[RPBE//rev-vdW-DF2] adsorbed SiClI2 on Si-terminated Mo5Si3(110) (remark: the same calculation in rev-vdW-DF2 missed its lab check): formation energy w.r.t. HCl(g) + SiH4(g) + HI(g) + H2(g) = -1.94 eV
[RPBE//rev-vdW-DF2] atomic H on O-precovered Ir(211) (5.5 O/nm²), surface cell area 1.09 nm² (remark: the same calculation in rev-vdW-DF2 missed its lab check on clean surfaces): reaction energy of formation from gaseous H2 = -0.33 eV, adsorption energy relative to that on the clean surface (positive = destabilized) = 0.32 eV